initially bare amorphous InGaZnO<sub>4</sub> surface after substitution of 2 Br for each of 3.4 O atoms per nm², removal of one surface atom as InBr3(g), lateral cell area of 1.16 nm²; r²SCAN+rVV10 (remark: not checked against measurements; a rebuilt layer, which a real surface needn't reach; an upper bound; one patch of a glass that a learned potential made); lowest removal energy found among the sites, with any ligands supplied by the surface: 4.15 eV
a-Si<sub>2</sub>N<sub>2</sub>O surface with 1.7 NH<sub>2</sub> nm⁻², 3.4 OH nm⁻² and 3.4 NH nm⁻², reaction N-H* + PH2(tBu) → N-PH(tBu)* + H2 (PH2(tBu) = (tert-butyl)phosphine), A = 1.18 nm², P = 10 Pa; transition-state theory on ωB97M-V//r²SCAN+rVV10 (remark: r2SCAN+rVV10 missed its lab check on sticking probabilities; its edge-sharing tetrahedra may be unusually reactive; one patch of a glass that a learned potential made; the slab has a lower form; with estimated vibrations); log10 of the net turnover frequency in s⁻¹ at 150 °C, neglecting competing reactions: -23.7; log10 of the net turnover frequency in s⁻¹ at 250 °C, neglecting competing reactions: -19.3; log10 of the net turnover frequency in s⁻¹ at 350 °C, neglecting competing reactions: -16.3; log10 of the net turnover frequency in s⁻¹ at 450 °C, neglecting competing reactions: -14.1
Pd<sub>3</sub>NaSi<sub>2</sub> (space group Imm2, orthorhombic), after r2SCAN structural relaxation, unit cell with c < a < b; r²SCAN + Boltzmann transport with a constant relaxation time (remark: this method missed its lab check on Hall coefficients for a constant mean free path); low-field Hall coefficient R<sub>0</sub> for H ∥ a at T = 295 K: 0.015 ×10⁻¹⁰ m³/C; weak-field ordinary Hall coefficient at 295 K with the magnetic field along the b axis: -11.8 ×10⁻¹⁰ m³/C; ordinary Hall coefficient R<sub>0</sub> in the low-field limit (T = 295 K, H ∥ c, negative for electrons): -8.44 ×10⁻¹⁰ m³/C; ordinary ⟨R<sub>H</sub>⟩ (295 K, B → 0, orientation average): -6.73 ×10⁻¹⁰ m³/C
Al<sub>0.75</sub>Sc<sub>0.25</sub>N (wurtzite), Y content 8.33% of cation sites, (0001) film, biaxial strain ε = -2%, one Al<sub>32</sub>Sc<sub>12</sub>Y<sub>4</sub>N<sub>48</sub> quasirandom cell, no domain walls; r²SCAN+rVV10 (remark: not checked against measurements); C11: 307 GPa; C12: 166 GPa; C13: 132 GPa; C33: 262 GPa; C44: 81 GPa
amorphous Ga-Zn oxide (Ga:Zn = 1:1), Zn atom (bonded to 4 O at 1.90 to 2.07 Å), defect-free, quenched sample 1; r²SCAN (remark: such values missed their lab check; a learned potential made the glass); QCC C_Q for Zn-67: -24.9 MHz; EFG asymmetry parameter η: 0.38
a-HfO<sub>2</sub> (6.7 OH/nm²), reaction Hf(NMe2)4 → HfC8H24N4(H)* (in which the surface's O-H bond parts, with what it took from the surface in brackets; Hf(NMe2)4 = tetrakis(dimethylamido)hafnium) at a full inhibitor layer of trimethoxy(propyl)silane (bound by Si(nPr)(OMe)3 + H* → SiC5H13O2* + CH4O; 2.5 per nm²), lateral cell area: 1.19 nm²; r²SCAN+rVV10 (remark: an unconfirmed saddle; one patch of a glass that a learned potential made); atoms-in-molecules (AIM) charge of the reacting O atom at the transition state: -1.33 e; atoms-in-molecules (AIM) charge of the reacting H atom at the transition state: 0.56 e; atoms-in-molecules (AIM) charge of the reacting N atom at the transition state: -1.19 e
Si3Ge (P-4m2) with In on 6.25% of the Ge sites (7.5×10²⁰ cm⁻³), ordered alloy, periodic array of neutral dopants, at the undoped r2SCAN lattice, site symmetry -42m; r²SCAN (remark: not checked against measurements); mean radius R<sub>1</sub> of the first coordination shell of In: 2.523 Å; displacement Δr of In relative to the host lattice site: 0.00 Å; ⟨d<sub>NN</sub>⟩ of the replaced atom in the pure host: 2.396 Å
gas-phase elimination of atomic fluorine from IrF<sub>2</sub>⁺ yielding IrF⁺; ωB97M-V//ωB97X-D3(BJ) (remark: not checked against measurements); 0 K dissociation energy: 3.56 eV
Re lattice-matched in-plane to an Cu(111) substrate; r²SCAN+rVV10; epitaxial strain vs. relaxed hcp (0001) of the film material (tension > 0): -8.5 %
O-vacancy defect near the interface of an amorphous Al<sub>2</sub>O<sub>3</sub> film on amorphous InGaZn<sub>4</sub>O<sub>7</sub>, layer: amorphous InGaZn<sub>4</sub>O<sub>7</sub>, distance from interface 1: 6.4 Å, bonded atoms: 1 Ga + 1 In + 2 Zn; r²SCAN (remark: one site in one model; the glass itself may hold the carrier; not converged with the cell's size; a lower structure may be missing; the same calculation in HSE06 missed its lab check); E(+2/0) − E<sub>V</sub>, with E<sub>V</sub> of amorphous InGaZn<sub>4</sub>O<sub>7</sub>: 1.24 eV
the gas-phase dissociation Me2SO2 → CH3SO2CH2 + H, parent molecule: dimethyl sulfone; ωB97M-V//ωB97X-D3(BJ) (remark: not checked against measurements); bond dissociation energy at 0 K: 4.45 eV
aqueous conversion of [Co(C2H2N3)(H2O)5]⁺ (octahedral, quartet, ligand bound by 1 ring N) to [Co(C2H3N3)(OH)(H2O)3]⁺ (trigonal bipyramidal, quartet, ligand bound by 1 ring N, protonated at ring N), balanced by liquid water; ligand, in any protonation state: 1,2,4-triazole; r²SCAN-D4/SMD//B3LYP-D4 with no outer waters (remark: not checked against measurements); Gibbs energy change under standard-state conditions at 25 °C: 16.6 kJ mol⁻¹
gas-phase dissociative ionization e⁻ + TaEtCl4 → TaEtCl3 + Cl⁺ + 2 e⁻; B2GP-PLYP-D3(BJ)//ωB97X-D3(BJ) (remark: not checked against measurements); thermochemical threshold E<sub>th</sub>(0 K): 16.85 eV
single gas-phase pair of neutral Mg and Ni atoms, lowest electronic state located, positive if the negative end points away from Ni; scalar-relativistic r²SCAN; permanent dipole moment (PDM) at R = 0.45 Å: 0.64 D; permanent dipole moment (PDM) at R = 0.5 Å: 0.77 D; permanent dipole moment (PDM) at R = 0.6 Å: 1.20 D; permanent dipole moment (PDM) at R = 0.7 Å: 2.29 D; permanent dipole moment (PDM) at R = 0.8 Å: 3.93 D; permanent dipole moment (PDM) at R = 0.9 Å: 2.42 D
aqueous cleavage of the Si-O bond of SiF3-OSi(CH3)3 (a cluster model of a silylated oxide or low-k film) by acid hydrolysis with H3O⁺, microsolvated by 3 extra waters, 1 mol/L etchant, associative route; ωB97M-V/SMD//B3LYP-D4 (remark: this method missed its lab check); free energy of the pre-reaction complex with respect to the isolated reactants at 25 °C: 39.0 kJ mol⁻¹; Gibbs free energy of the first intermediate (adduct) relative to the separated reactants at 25 °C: 55.7 kJ mol⁻¹; ΔG of TS2 vs. separated reactants (H transfer, 25 °C): 75.6 kJ mol⁻¹; ΔG(IM2) relative to isolated reactants (adduct, T = 25 °C): 66.3 kJ mol⁻¹; G<sub>rel</sub> of the 3rd TS (H transfer, T = 25 °C, zero at separated reactants): 67.5 kJ mol⁻¹; relative Gibbs energy of the post-reaction complex (25 °C, separated reactants as zero): 58.6 kJ mol⁻¹
amorphous multicomponent oxide with In, Ga and Zn cations in a mole ratio of 1:1:2, In atom (bonded to 5 O; 2.49 Å from the defect) at interstitial H (charge +1; as a hydroxyl; nearest metals In at 2.5 Å, Zn at 2.5 Å, In at 2.7 Å, In at 2.7 Å and Zn at 2.7 Å); r²SCAN (remark: such values missed their lab check, which had only other elements; a learned potential made the glass); C_Q(¹¹⁵In): 206 MHz; EFG asymmetry parameter η: 0.69
single gas-phase pair of neutral Al and K atoms, lowest state found, head-on (180° c.m. scattering), c.m. energies; scalar-relativistic LDA (remark: not checked against measurements); apsis of the collision at 1 eV: 2.173 Å; apsis of the collision at 3 eV: 1.896 Å; apsis of the collision at 10 eV: 1.538 Å; apsis of the collision at 30 eV: 1.242 Å; apsis of the collision at 100 eV: 0.930 Å; apsis of the collision at 300 eV: 0.639 Å
gas-phase dissociative ionization e⁻ + Ga(NMe2)2 → Ga(NMe2)⁺ + NMe2 + 2 e⁻; ωB97M-V//ωB97X-D3(BJ) (remark: not checked against measurements); thermochemical threshold E<sub>th</sub>(0 K): 8.32 eV
AlHfAu<sub>2</sub> (space group Fm-3m, cubic); RPBE (remark: the lattice has imaginary phonons at 295 K in one or more functionals); unit-cell edge length a: 6.669 Å [experiment: a = 6.55 Å (Cu2AlMn type, from two-phase alloy of this nominal composition, X-ray powder diffraction)]
AlN (wurtzite), Lu content 25% of cation sites, 0 GPa, one Al<sub>36</sub>Lu<sub>12</sub>N<sub>48</sub> quasirandom supercell, lowest of the unconstrained ferroelectric switching paths found, 48 formula units; r²SCAN+rVV10 (remark: not checked against measurements); ferroelectric switching barrier: 72.3 meV per formula unit
the gas-phase ion-pair formation e⁻ + GeCl3(dmae) → GeCl3⁻ + dmae⁺ (rearranged) + e⁻, dmae: 2-dimethylaminoethoxo; B2GP-PLYP-D3(BJ)//ωB97X-D3(BJ) (remark: not checked against measurements); thermochemical threshold E<sub>th</sub>(0 K): 4.89 eV
clean Si(001)-(2×1) with one P substituted at the closest like top-layer site that is not bonded to the reaction site, reaction SiH2Cl2(g) → SiHCl2* + H* (dissociative adsorption) at the two atoms of one dimer (bare Si and bare Si), 2.36 nm² slab cell; transition-state theory on HSE06-D3(BJ)//r²SCAN+rVV10 (remark: r2SCAN+rVV10 missed its lab check on barriers); log₁₀ of the rate of crossing the barrier from the gas, per free site, in s⁻¹, at p = 1 Torr and T = 400 °C: 3.5; log₁₀ of the rate of crossing the barrier from the gas, per free site, in s⁻¹, at p = 1 Torr and T = 600 °C: 3.0; log₁₀ of the rate of crossing the barrier from the gas, per free site, in s⁻¹, at p = 1 Torr and T = 800 °C: 2.8; log₁₀ of the rate of crossing the barrier from the gas, per free site, in s⁻¹, at p = 1 Torr and T = 1000 °C: 2.6; log10[k(400 °C)/s⁻¹], starting from the adsorbed state: 9.5; log10[k(600 °C)/s⁻¹], starting from the adsorbed state: 10.0
gaseous HfEt⁺, rearranged, cation of: ethylhafnium; ωB97M-V//ωB97X-D3(BJ) (remark: spin-contaminated); ground-state spin multiplicity (2S + 1): 1
zircon-type ZrSiO<sub>4</sub>, Va<sub>O</sub>, charge -1, spin 1/2, about Cs symmetry, nucleus: Zr with 7 O at 2.21 to 2.37 Å, with the most spin; HSE06; Voronoi spin population of the atom: 0.684 electrons; s-projected spin magnetization within the atom's PAW sphere: 0.059 electrons; l = 1 component of the spin population in the atom's PAW sphere: -0.002 electrons; integrated d spin density inside the atomic PAW sphere: 0.499 electrons; f-projected spin magnetization within the atom's PAW sphere: 0.001 electrons
m-ZrO<sub>2</sub>(-111) hydroxylated with 4.5 bridging OH nm⁻², reaction Ru(tmm)(CO)3 → Ru(tmm)(CO)2* + CO (Ru(tmm)(CO)3 = tricarbonyl(trimethylenemethane)ruthenium) at a full inhibitor layer of acetic acid (bound by AcOH + OH* → C2H3O2* + H2O; 4.5 per nm²), less one molecule per cell,, A = 1.33 nm², P = 10 Pa; transition-state theory on optB88-vdW//r²SCAN+rVV10 (remark: not checked against measurements; no saddle was found; the products lie above the transition state; with estimated vibrations); log10 of the net turnover frequency in s⁻¹ at 150 °C, neglecting competing reactions: -11.2; log10 of the net turnover frequency in s⁻¹ at 250 °C, neglecting competing reactions: -9.0; log10 of the net turnover frequency in s⁻¹ at 350 °C, neglecting competing reactions: -7.5
Si(110), with one H on each top Si atom, AsH3 adsorbed, 1.25 nm² cell, gas at 10 Pa; transition-state theory on HSE06-D3(BJ)//r²SCAN+rVV10 (remark: not checked against measurements); lg θ<sub>eq</sub> for molecular adsorption at 250 °C, with no reactions considered: -8.3
amorphous Si4O5N2, one Ne atom; r²SCAN on r²SCAN+rVV10 geometries (remark: not checked against measurements; a learned potential made the glass; in some cells the top is approximate, as no saddle converged, or the barrier is only a lower bound for its path); energy barrier for permeation from the gas phase to the highest saddle point on the most favourable path through the glass, median across 5 simulation cells: 0.78 eV; median E<sub>a</sub> for diffusion (highest transition state on the easiest route through the glass vs. the most stable site, n = 5 cells): 0.84 eV
Mo (space group Im-3m, cubic), (5 4 -1) facet, stepped surface with (110) terraces, unreconstructed; PBEsol (remark: not checked against measurements); surface energy per unit area: 3.3 J m-2
first transition state in the aqueous cleavage of the B-O bond of B(OH)2-OSi(OH)3 (a cluster model of borosilicate glass) by OH⁻, 3 further explicit waters, etchant at 1 mol/L, associative path; at this point: B-O forms and H transfer; B3LYP-D4/C-PCM; boron–oxygen separation along the bond to the leaving group: 1.406 Å; imaginary frequency magnitude: 251 cm^-1; length of the partially formed B-O bond: 1.895 Å; bond angle between the attacking and departing groups: 101 deg
wurtzite GaN, Va<sub>Ga</sub>-Va<sub>N</sub> complex, ground-state structure at each charge state q; DD-r²SCAN (remark: not checked against measurements); relaxation volume in charge state -2 with the Fermi level at the valence band maximum: -2.1 Å3; ΔV<sub>rel</sub> (q = -2, E<sub>F</sub> = E<sub>C</sub>): -14.1 Å3; linear strain dependence of the formation energy under in-plane biaxial tension on (001), defect charge -2, Fermi level pinned at the valence band edge: 123 meV/%; linear coefficient of E<sub>f</sub>(ε) for uniaxial stress in the [100] direction, ε > 0 in tension, charge state -2, ε<sub>F</sub> at the VBM: 41 meV/%
clean Cu(111) surface, Hf(NO3)4 adsorbed on a full inhibitor layer of acetylacetone (enol) (bound by Hacac → C5H7O2* + ½ H2; 2.7 per nm²), lateral cell area: 1.48 nm²; transition-state theory on r²SCAN+rVV10 (remark: not checked against measurements; the inhibitors move aside, over an unknown barrier; with estimated vibrations); E<sub>a</sub>(molecular desorption, 250 °C) in the Arrhenius rate law: 1.82 eV; log10 of the desorption prefactor of the molecularly adsorbed species in s⁻¹ at 250 °C: 17.8; base-10 logarithm of the rate constant for desorption of the intact molecule in s⁻¹ at 150 °C: -4.0; base-10 logarithm of the rate constant for desorption of the intact molecule in s⁻¹ at 250 °C: 0.2; base-10 logarithm of the rate constant for desorption of the intact molecule in s⁻¹ at 350 °C: 3.0
polar orthorhombic (Pca2_1) HfO<sub>2</sub>, Gd on 12.5% of cation sites, Ti on 6.25% of cation sites, compensating O vacancies on 3.12% of O sites, 0 GPa, one Hf<sub>26</sub>Gd<sub>4</sub>Ti<sub>2</sub>O<sub>62</sub> quasirandom supercell, spatially uniform +P to −P switching, cross-plane oxygen motion through Pbcm; r²SCAN+rVV10 (remark: not checked against measurements; the polar phase is strongly distorted); ferroelectric switching barrier: 155.2 meV per formula unit; ΔE between final and initial polarization states, E<sub>final</sub> − E<sub>initial</sub>, with dopants kept on their original sites: 43.8 meV per formula unit; P<sub>s</sub> = ΔP/2 along the c axis: 70.1 μC/cm2